the gas-phase protolysis Sn(CH3)4 + HI → Sn(CH3)3I + CH4 / ωB97X-D3(BJ) / Sn-C distance (reacting bond in the first reactant) 2.14 Å / Sn-C Mayer bond order (reacting bond in the first reactant) 1.02 / Hirshfeld charge on the Sn in the first reactant 0.52 e / H-I distance (reacting bond in the second reactant) 1.61 Å / H-I Mayer bond order (reacting bond in the second reactant) 0.99
saddle point for the gas-phase Sn(CH₃)I₃ + HI → SnI₄ + CH₄ protonolysis reaction, reaction path with spin multiplicity 1 / ωB97X-D3(BJ) / Sn-C distance (breaking bond) 2.29 Å / Sn-C Mayer bond order (breaking bond) 0.71 / H-I distance (breaking bond) 1.95 Å / H-I Mayer bond order (breaking bond) 0.48 / Sn-I distance (forming bond) 3.15 Å / Sn-I Mayer bond order (forming bond) 0.44
homogeneous gas reaction in which Sn(CH₃)₄ and AlCl₃ swap ligands to yield Sn(CH₃)₃Cl and Al(CH₃)Cl₂ / ωB97X-D3(BJ) / Sn-C distance (reacting bond in the first reactant) 2.14 Å / Sn-C Mayer bond order (reacting bond in the first reactant) 1.02 / Hirshfeld charge on the Sn in the first reactant 0.52 e / Al-Cl distance (reacting bond in the second reactant) 2.07 Å / Al-Cl Mayer bond order (reacting bond in the second reactant) 1.27 / Hirshfeld charge on the Al in the second reactant 0.54 e